With r2SCAN + SOC, we obtain for free carriers (electrons) in vysotskite (palladium sulfide) (remark: The undoped crystal's own electrons and holes change the coefficient by 10 μV/K or more up to 10¹⁸ per cm³ at 300 K, up to 10¹⁹ at 600 K and up to 10²⁰ at 900 K, and the second set's often at heavier doping and lower temperature too. Those values hang on the gap, and on giving electrons and holes the same relaxation time. r2SCAN usually makes a gap too narrow. HSE06 gives these bands a gap of 0.87 eV) a Seebeck coefficient at 300 K (doping 1e+18 per cm³) of -208 μV/K, a Seebeck coefficient at 300 K (doping 1e+19 per cm³) of -191 μV/K and a Seebeck coefficient at 300 K (doping 1e+20 per cm³) of -62 μV/K.
Calculations on mobile holes (h⁺) in columbite-type magnesium metavanadate [Pbcn, no. 60] with r2SCAN + SOC yield a Seebeck coefficient at 300 K (doping 1e+18 per cm³) of 666 μV/K, a Seebeck coefficient at 300 K (doping 1e+19 per cm³) of 468 μV/K, a Seebeck coefficient at 300 K (doping 1e+20 per cm³) of 274 μV/K and a Seebeck coefficient at 300 K (doping 1e+21 per cm³) of 114 μV/K.
Calculations on free carriers (electrons) in Sr$_{2}$TeS [R$\bar{3}$m, no. 166] with r2SCAN + SOC yield a Seebeck coefficient at 300 K (doping 1e+18 per cm³) of -491 μV/K, a Seebeck coefficient at 300 K (doping 1e+19 per cm³) of -296 μV/K, a Seebeck coefficient at 300 K (doping 1e+20 per cm³) of -122 μV/K and a Seebeck coefficient at 300 K (doping 1e+21 per cm³) of -31 μV/K.
Calculations on mobile holes (h⁺) in Cs$_{2}$LiPO$_{4}$ [Cmc2$_{1}$, no. 36] with r2SCAN + SOC (remark: The holes are so heavy that they may hop rather than move in bands, which the calculation assumes) yield a Seebeck coefficient at 300 K (doping 1e+18 per cm³) of 758 μV/K, a Seebeck coefficient at 300 K (doping 1e+19 per cm³) of 559 μV/K, a Seebeck coefficient at 300 K (doping 1e+20 per cm³) of 361 μV/K and a Seebeck coefficient at 300 K (doping 1e+21 per cm³) of 162 μV/K.
Calculations on mobile holes (h⁺) in TmPdAs [Pnma, no. 62] with r2SCAN + SOC (remark: The undoped crystal's own electrons and holes change the coefficient by 10 μV/K or more up to 10¹⁹ per cm³ at 300 K, up to 10²⁰ at 600 K and up to 10²⁰ at 900 K, and the second set's often at heavier doping and lower temperature too. Those values, of which some even have their sign reversed, hang on the gap, and on giving electrons and holes the same relaxation time. r2SCAN usually makes a gap too narrow. In the DFT code and without spin-orbit coupling, HSE06 gives these bands no gap) yield a Seebeck coefficient at 300 K (doping 1e+18 per cm³) of 13 μV/K, a Seebeck coefficient at 300 K (doping 1e+19 per cm³) of 95 μV/K and a Seebeck coefficient at 300 K (doping 1e+20 per cm³) of 51 μV/K.
Calculations on free carriers (electrons) in lithium boron nitride [P2$_{1}$/c, no. 14] with HSE06 + SOC yield a Seebeck coefficient at 300 K (doping 1e+18 per cm³) of -529 μV/K, a Seebeck coefficient at 300 K (doping 1e+19 per cm³) of -333 μV/K, a Seebeck coefficient at 300 K (doping 1e+20 per cm³) of -150 μV/K and a Seebeck coefficient at 300 K (doping 1e+21 per cm³) of -37 μV/K.
With HSE06 + SOC, we obtain for free carriers (electrons) in Ca(PF$_{6}$)F [P$\bar{1}$, no. 2] a Seebeck coefficient at 300 K (doping 1e+18 per cm³) of -434 μV/K, a Seebeck coefficient at 300 K (doping 1e+19 per cm³) of -241 μV/K and a Seebeck coefficient at 300 K (doping 1e+20 per cm³) of -85 μV/K.
With r2SCAN + SOC, we obtain for mobile holes (h⁺) in Hg$_{3}$ZnS$_{4}$ [P$\bar{4}$3m, no. 215] (remark: The undoped crystal's own electrons and holes change the coefficient by 10 μV/K or more up to 10¹⁹ per cm³ at 600 K and up to 10¹⁹ at 900 K, and the second set's often at heavier doping and lower temperature too. Those values, of which some even have their sign reversed, hang on the gap, and on giving electrons and holes the same relaxation time. r2SCAN usually makes a gap too narrow. HSE06 gives these bands a gap of 1.04 eV) a Seebeck coefficient at 300 K (doping 1e+18 per cm³) of 603 μV/K, a Seebeck coefficient at 300 K (doping 1e+19 per cm³) of 406 μV/K, a Seebeck coefficient at 300 K (doping 1e+20 per cm³) of 216 μV/K and a Seebeck coefficient at 300 K (doping 1e+21 per cm³) of 67 μV/K.
Calculations on mobile holes (h⁺) in CaAgScF$_{6}$ [P4$_{2}$nm, no. 102] with HSE06 + SOC (remark: The holes are so heavy that they may hop rather than move in bands, which the calculation assumes) yield a Seebeck coefficient at 300 K (doping 1e+18 per cm³) of 813 μV/K, a Seebeck coefficient at 300 K (doping 1e+19 per cm³) of 614 μV/K, a Seebeck coefficient at 300 K (doping 1e+20 per cm³) of 416 μV/K and a Seebeck coefficient at 300 K (doping 1e+21 per cm³) of 212 μV/K.
With HSE06 + SOC, we obtain for holes in BOS [P1] a Seebeck coefficient at 300 K (doping 1e+18 per cm³) of 486 μV/K, a Seebeck coefficient at 300 K (doping 1e+19 per cm³) of 291 μV/K, a Seebeck coefficient at 300 K (doping 1e+20 per cm³) of 120 μV/K and a Seebeck coefficient at 300 K (doping 1e+21 per cm³) of 35 μV/K.
Calculations on mobile holes (h⁺) in Rb$_{2}$SnO$_{2}$ [P2$_{1}$2$_{1}$2$_{1}$, no. 19] with HSE06 + SOC yield a Seebeck coefficient at 300 K (doping 1e+18 per cm³) of 555 μV/K, a Seebeck coefficient at 300 K (doping 1e+19 per cm³) of 358 μV/K, a Seebeck coefficient at 300 K (doping 1e+20 per cm³) of 173 μV/K and a Seebeck coefficient at 300 K (doping 1e+21 per cm³) of 50 μV/K.
Calculations on mobile holes (h⁺) in CaPtP [Pmc2$_{1}$, no. 26] with HSE06 + SOC yield a Seebeck coefficient at 300 K (doping 1e+18 per cm³) of -16 μV/K, a Seebeck coefficient at 300 K (doping 1e+19 per cm³) of 22 μV/K, a Seebeck coefficient at 300 K (doping 1e+20 per cm³) of 61 μV/K and a Seebeck coefficient at 300 K (doping 1e+21 per cm³) of 18 μV/K.